HSE06-D3(BJ)//r2SCAN+rVV10 gives the reaction Zr* + 4 F* + 2 Hhfac(g) → Zr vacancy + ZrF2(hfac)2(g) + 2 HF(g) at a top Zr atom (originally bonded to 6 F; already out on the surface, 6.4 Å from its lattice site) on fluorinated m-ZrO₂(1̄11), F areal density 18.0 × 10¹⁴ cm⁻² (1.33 nm² cell of a rebuilt version of the surface) (remark: r2SCAN+rVV10 missed its lab check on which materials etch; the last uptake includes an O atom's return to its site; the surface has many rebuilt forms, and lower ones may exist; the surface is metastable, as it has a lower form) an overall reaction energy, normalized per atom removed of 2.11 eV.
ωB97M-V//r2SCAN+rVV10 predicts that the reaction Al* + 3 F* + 3 SiI4(g) → Al vacancy + AlI3(g) + 3 SiFI3(g) at a top Al atom (originally bonded to 5 F) on α-AlF₃(112̄0) (1.39 nm² supercell) (remark: r2SCAN+rVV10 missed its lab check on which materials etch) has an overall reaction energy, normalized per atom removed of 3.30 eV.
rev-vdW-DF2//r2SCAN+rVV10 predicts that the reaction Ga* + 3 F* + 2 HBr(g) → Ga vacancy + GaFBr2(g) + 2 HF(g) at a top Ga atom (originally bonded to 6 F) on GaF3(01-12) at its sixfold site (2.01 nm² cell) (remark: r2SCAN+rVV10 missed its lab check on which materials etch) has an overall reaction energy, normalized per atom removed of 2.57 eV.
rev-vdW-DF2//r2SCAN+rVV10 predicts that the etch reaction BaF2(s) + 2 H2(g) → BaH2(g) + 2 HF(g) of BaF₂ in its bulk form in Fm-3m (remark: only r2SCAN+rVV10 has a lab check's verdict) has an overall reaction energy, normalized per atom removed of 8.52 eV.